Computed values

Q: What does TASK give for an isolated sheet of InGa2Te2Se (space group Cm, No. 8) (layer count 2)?
A: The harmonic average of the effective mass of holes over crystal directions is 0.483 m0.

Task: estimate the r²SCAN+D3(BJ) result for Hf2TiSnS8 (space group P2/m, No. 10).
Answer: harmonic average of the effective mass of holes over crystal directions 0.855 m0

Q: What does DFT-r2SCAN give for In2Ga2S5Se (space group C2, No. 5)?
A: The harmonic average of the effective mass of holes over crystal directions is 0.716 m0.

Task: estimate the r²SCAN+D3(BJ) result for Be3SeS2 (space group C2/m).
Answer: harmonic average of the effective mass of holes over crystal directions 0.799 m0, shear modulus (VRH average) 23.23 GPa, modulus of elasticity (Hill average) 58.60 GPa, energy relative to the composition-weighted average of BeSe and BeS in their P-3m1 forms 3.111 meV/atom and ν (Hill average) 0.261

Q: What does r²SCAN-L give for InAl3GaBP6 (space group Cm, No. 8)?
A: The harmonic average of the effective mass of holes over crystal directions is 0.326 m0.

Task: estimate the DFT-PBEsol result for LaSc3Lu4S12 (space group Pm, No. 6).
Answer: harmonic average of the effective mass of holes over crystal directions 0.535 m0 and energy relative to the composition-weighted average of LaLuS3 and ScLuS3 in their Pnma forms 13.45 meV/atom

Q: What does SCAN+rVV10 give for SrSbAsO6 (space group P312, No. 149) (remark: doubtful)?
A: The harmonic average of the effective mass of holes over crystal directions is 4.399 m0.

Task: estimate the rVV10 result for an isolated sheet of PdN2O6 (space group P21/c, No. 14) (layer count 2).
Answer: harmonic average of the effective mass of holes over crystal directions 3.293 m0

Q: What does DFT (LDA) give for Ag3La2GaO6 (space group C2/m, No. 12)?
A: The harmonic average of the effective mass of holes over crystal directions is 1.538 m0.

Task: estimate the DFT-PBEsol result for BaSr5O6 (space group C2/m, No. 12) (remark: doubtful).
Answer: harmonic average of the effective mass of holes over crystal directions 1.086 m0

Q: What does r²SCAN+D3(BJ) give for an isolated sheet of Bi2Sb4SeTe8 (space group Cm, No. 8) (layer count 2)?
A: The harmonic average of the effective mass of holes over crystal directions is 0.804 m0.

Task: estimate the DFT-PBEsol result for K2MgZrSe4 (space group P2/m, No. 10).
Answer: harmonic average of the effective mass of holes over crystal directions 0.420 m0, shear modulus (VRH average) 24.25 GPa, modulus of elasticity (Hill average) 60.91 GPa, highest Gamma-point phonon wavenumber of the calculated cell 261.6 cm-1, ν (Hill average) 0.256 and aggregate compressional wave velocity V_P 4.231 km/s

Q: What does DFT-r2SCAN give for CsRb3Pd2Se4 (space group Cm, No. 8) (remark: doubtful)?
A: The harmonic average of the effective mass of holes over crystal directions is 1.473 m0.

Q: What does AK13 give for PtTeSe3S (space group P1, No. 1) (remark: doubtful)?
A: The harmonic average of the effective mass of holes over crystal directions is 0.745 m0.

Q: What does DFT-PBEsol give for BaSrCrO4 (space group P21/m) (remark: doubtful)?
A: The harmonic average of the effective mass of holes over crystal directions is 4.234 m0.

Task: estimate the DFT-PBEsol result for KCaBiI6 (space group P312, No. 149) (remark: doubtful).
Answer: harmonic average of the effective mass of holes over crystal directions 2.248 m0

Q: What does r²SCAN+D3(BJ) give for Hf2TiO6 (space group P42/mnm)?
A: The harmonic average of the effective mass of holes over crystal directions is 2.126 m0.

Task: estimate the r²SCAN+D3(BJ) result for HfSn3S5Se3 (space group Pm, No. 6) (remark: doubtful).
Answer: harmonic average of the effective mass of holes over crystal directions 0.444 m0

Task: estimate the rSCAN result for MgZnSiGeO6 (space group Cm).
Answer: harmonic average of the effective mass of holes over crystal directions 1.485 m0

Task: estimate the DFT-HSE06 result for MgZnGeO4 (space group Imma, No. 74) (remark: doubtful).
Answer: harmonic average of the effective mass of holes over crystal directions 1.340 m0

Q: What does DFT-PBEsol give for Rb2SnBr2Cl4 (space group I4/mmm, No. 139) (remark: doubtful)?
A: The harmonic average of the effective mass of holes over crystal directions is 1.214 m0.

Task: estimate the DFT-r2SCAN result for Mg4La4N4S3O (space group Cm, No. 8).
Answer: harmonic average of the effective mass of holes over crystal directions 1.440 m0

Task: estimate the TASK result for ZnCdTaN3 (space group C2/m, No. 12) (remark: doubtful).
Answer: harmonic average of the effective mass of holes over crystal directions 0.588 m0

Task: estimate the rev-vdW-DF2 result for Bi5AsSb2Se4Te8 (space group Pm, No. 6).
Answer: harmonic average of the effective mass of holes over crystal directions 0.167 m0